Calculated properties

Q: What does DFT-r2SCAN give for Cs2MnF5 in P4/mmm?
A: The magnetization M is 0.00 μ_B/atom.

Task: estimate the PET-MAD-S 1.6 (machine-learned potential) result for CaPtAl in P4/nmm, no. 129 (remark: without LO-TO splitting).
Answer: highest-frequency Γ mode without LO–TO splitting 318 cm-1

Task: estimate the DFT-HSE06 result for Mo₆As₅P in P-62m, no. 189.
Answer: atomic volume 15.5 Å^3/atom

Task: estimate the DFT-HSE06 result for Be3Hg2ZnS6 in P3m1.
Answer: atomic volume 18.7 Å^3/atom

Q: What does DFT-PBEsol give for Ga₂AlB₂Sb₅ in R3m, no. 160?
A: The atomic volume is 24.2 Å^3/atom.

Q: What does evGW0@r2SCAN give for AlTaO₄ in I4₁md, no. 109?
A: The calculated electronic band gap is 4.86 eV.

Task: estimate the B3PW91 result for LaBiO₂Te in I4mm, no. 107.
Answer: calculated minimum direct band gap 2.203 eV

Q: What does HSE12s give for Si₂Ge₃C in Cm, no. 8?
A: The near-Fermi-level density of states (DOS, window half-width ≈ 0.2 eV) is 0.035 states/eV per atom.

Task: estimate the DFT-PBEsol result for AcLaTl₂Se₃S in Pm, no. 6.
Answer: ΔHf -1.41 eV/atom

Task: estimate the WC result for SrMgAgSn₂ in I-4m2, no. 119 (under uniaxial strain of -1.5% in the [001] direction).
Answer: near-Fermi-level density of states (DOS, window half-width ≈ 0.2 eV) 0.229 states/eV per atom

Q: What does DFT-PBEsol give for Mg₂LaHgP₃ in P6₃/mmc, no. 194?
A: The B0 is 64 GPa.

Q: What does DFT-PBEsol give for Al₂PBi in I-42d, no. 122 (remark: doubtful)?
A: The ⟨ε∞⟩ is 12.66 and the direction-averaged n(0) is 3.559.

Task: estimate the DFT-r2SCAN result for HfSi₂ in P6₂22, no. 180.
Answer: near-Fermi-level density of states (DOS, window half-width ≈ 0.2 eV) 0.329 states/eV per atom

Q: What does DFT-HSE06 give for Nb₃Au₂ in I4/mmm, no. 139 (-1.2% equibiaxial strain in (001))?
A: The wavenumber of the lowest-lying optical phonon at the Brillouin zone centre (negative if imaginary) is 95.78 cm-1.

Q: What does DFT-r2SCAN give for ZrNbGe in I4/mmm, no. 139?
A: The atomic volume is 18.6 Å^3/atom.

Q: What does PBEsol+SOC give for IrCoZnGa in F-43m, no. 216?
A: The near-Fermi-level density of states (DOS, window half-width ≈ 0.2 eV) is 0.457 states/eV per atom.